First-principles data

## Mg2GeSe4 in I-42m, tetragonal, T = 300 K
r2SCAN+rVV10 results
median mean free path of heat-carrying phonons: 36 nm
median group speed of heat-conducting phonon modes: 1.8 km s⁻¹
median relaxation time of heat-carrying phonons: 18 ps

## MgZnO2 in P3m1
r2SCAN meta-GGA results
total (electronic + ionic) dielectric constant: 11.0

## Ba3Zr2MoO9 (barium zirconium molybdenum oxide) in C2/m, monoclinic
r2SCAN+U results
remark: without LO-TO splitting
top zone-centre optical mode: 784 1/cm

## Ga3SiCN3 in Pm, monoclinic
r2SCAN meta-GGA results
frequency ω of the strongest infrared-active mode: 551 1/cm
band strength A of the most intense IR absorption: 1423 km/mol
summed IR intensity ΣI_IR: 8370 km/mol
ωLO,max: 894 1/cm